Formula; Space group; Functional; Formation enthalpy [eV per atom]; experimental value
Rh2O3(II)-type Al2O3; -; r2SCAN meta-GGA; -3.21; Al2O3 (phase not stated): formation enthalpy -1676 kJ/mol (298.15 K)
CaLuNi2As2; P63/mmc; r2SCAN meta-GGA; -1.02; -
KBiHf2O6; R3; r2SCAN meta-GGA; -2.88; -
H9LaOs; #187; r2SCAN meta-GGA; -0.21; -
ReZn; #187; DFT (PBEsol); 0.05; -
AgO3V; #161; r2SCAN+rVV10; -1.81; -
BS2Tl; #167; r2SCAN+rVV10; -0.53; -
alpha-As2Te3; #12; r2SCAN+D4; 0.00; formation enthalpy -37.656 kJ/mol (298.15 K)
Ge7LaRh2; #99; r2SCAN meta-GGA; -0.34; -
B2GdRh3; #191; r2SCAN meta-GGA; -0.75; -
AsGa5Pt3; #119; DFT (PBEsol); -0.54; -
Ga3Si5P2; Pmm2; DFT (PBEsol); -0.12; -